compound	case	method	remark	result
WF₆ on amorphous Si₃N₄ (4.3 NH₂ and 4.3 NH per nm²)	adsorbed without dissociation, 0.86/nm²	r²SCAN+rVV10	partly dissociated, with a bond stretched by over 18%; one small patch, and a learned potential made the glass; the surface is metastable, as it has a lower form	deformation energy of the surface 1.69 eV; E(adsorbate in adsorbed geometry) − E(relaxed free adsorbate) 4.12 eV; interaction energy of the deformed adsorbate and surface -7.18 eV; ΔEc,nl on adsorption (nonlocal dispersion term) -0.47 eV
OH adsorbed on Si(100)-(2×1), with one OH and one H on each dimer, and every OH on the same side of the row	adsorbed without dissociation, 0.85/nm²	r²SCAN+rVV10	at best metastable, as a reacted form is lower in r2SCAN+rVV10; a bond of the surface opens	deformation energy of the surface 2.47 eV; E(adsorbate in adsorbed geometry) − E(relaxed free adsorbate) 0.00 eV; interaction energy of the deformed adsorbate and surface -5.22 eV; ΔEc,nl on adsorption (nonlocal dispersion term) -0.09 eV; change in zero-point vibrational energy on adsorption 0.15 eV; largest harmonic wavenumber of the adsorbed species 3675 cm-1
EtNH2 adsorbed on hydroxylated anatase TiO2(001), with 4.7 terminal OH per nm²	adsorbed without dissociation, 0.78/nm²	r²SCAN+rVV10	the real surface's reconstruction is left out; at best metastable, as a reacted form is lower in r2SCAN+rVV10	deformation energy of the surface 0.49 eV; E(adsorbate in adsorbed geometry) − E(relaxed free adsorbate) 0.02 eV; interaction energy of the deformed adsorbate and surface -1.64 eV; ΔEc,nl on adsorption (nonlocal dispersion term) -0.29 eV
atomic F adsorbed on α-cristobalite SiO2(101) with 4.9 Cl per nm²	coverage of 0.61 × 10¹⁴ cm⁻²	r²SCAN+rVV10	at best metastable, as a reacted form is lower in r2SCAN+rVV10	deformation energy of the surface 0.08 eV; interaction energy of the deformed adsorbate and surface -0.74 eV; ΔEc,nl on adsorption (nonlocal dispersion term) -0.08 eV; change in zero-point vibrational energy on adsorption 0.03 eV; largest harmonic wavenumber of the adsorbed species 251 cm-1
SiCl₄ adsorbed on the clean α-Al₂O₃(1-102) surface	adsorbed without dissociation, 0.82/nm²	r²SCAN+rVV10	a bond of the surface opens	deformation energy of the surface 1.53 eV; E(adsorbate in adsorbed geometry) − E(relaxed free adsorbate) 2.99 eV; interaction energy of the deformed adsorbate and surface -6.49 eV; ΔEc,nl on adsorption (nonlocal dispersion term) -0.49 eV; change in zero-point vibrational energy on adsorption 0.03 eV; largest harmonic wavenumber of the adsorbed species 848 cm-1
ZrCp(NMe2)3 adsorbed on bare cubic TaN(100), distorted	adsorbed without dissociation, 0.65/nm²	r²SCAN+rVV10	the thin slab distorts; the surface is metastable, as it has a lower form	deformation energy of the surface 0.83 eV; E(adsorbate in adsorbed geometry) − E(relaxed free adsorbate) 2.79 eV; interaction energy of the deformed adsorbate and surface -7.53 eV; ΔEc,nl on adsorption (nonlocal dispersion term) -1.36 eV
SiPh(OMe)3 adsorbed on bare Mo(110)	adsorbed without dissociation, 0.65/nm²	r²SCAN+rVV10	-	deformation energy of the surface 0.32 eV; E(adsorbate in adsorbed geometry) − E(relaxed free adsorbate) 1.82 eV; interaction energy of the deformed adsorbate and surface -6.83 eV; ΔEc,nl on adsorption (nonlocal dispersion term) -1.19 eV
CF adsorbate on a hydroxylated monoclinic HfO₂(-111) surface with terminal and bridging OH coverages of 2.3 and 2.3 per nm², respectively	adsorbed without dissociation, 0.76/nm²	r²SCAN+rVV10	at best metastable, as a reacted form is lower in r2SCAN+rVV10	deformation energy of the surface 1.23 eV; E(adsorbate in adsorbed geometry) − E(relaxed free adsorbate) 0.12 eV; interaction energy of the deformed adsorbate and surface -3.78 eV; ΔEc,nl on adsorption (nonlocal dispersion term) -0.16 eV; change in zero-point vibrational energy on adsorption 0.11 eV; largest harmonic wavenumber of the adsorbed species 1149 cm-1
H₂O adsorbed on InP(100)-(2×2), ending in P dimers with one H each	adsorbed without dissociation, 0.72/nm²	r²SCAN+rVV10	-	deformation energy of the surface 0.02 eV; E(adsorbate in adsorbed geometry) − E(relaxed free adsorbate) 0.01 eV; interaction energy of the deformed adsorbate and surface -0.46 eV; ΔEc,nl on adsorption (nonlocal dispersion term) -0.10 eV; change in zero-point vibrational energy on adsorption 0.04 eV; largest harmonic wavenumber of the adsorbed species 3841 cm-1
Ta(NtBu)(NEtMe)3 adsorbed on bare Cu(111)	adsorbed without dissociation, 0.67/nm²	r²SCAN+rVV10	-	deformation energy of the surface 0.28 eV; E(adsorbate in adsorbed geometry) − E(relaxed free adsorbate) 2.19 eV; interaction energy of the deformed adsorbate and surface -4.50 eV; ΔEc,nl on adsorption (nonlocal dispersion term) -1.39 eV
SiMe3(NEt2) adsorbed on bare β-Mo2N(001)	coverage 0.69 per nm², intact	r²SCAN+rVV10	the surface is metastable, as it has a lower form	deformation energy of the surface 0.16 eV; E(adsorbate in adsorbed geometry) − E(relaxed free adsorbate) 0.69 eV; interaction energy of the deformed adsorbate and surface -2.24 eV; ΔEc,nl on adsorption (nonlocal dispersion term) -0.91 eV
H2O adsorbed on bare Pd(111)	coverage 0.95 per nm², intact	r²SCAN+rVV10	-	deformation energy of the surface 0.01 eV; E(adsorbate in adsorbed geometry) − E(relaxed free adsorbate) 0.00 eV; interaction energy of the deformed adsorbate and surface -0.53 eV; ΔEc,nl on adsorption (nonlocal dispersion term) -0.14 eV; change in zero-point vibrational energy on adsorption 0.06 eV; largest harmonic wavenumber of the adsorbed species 3792 cm-1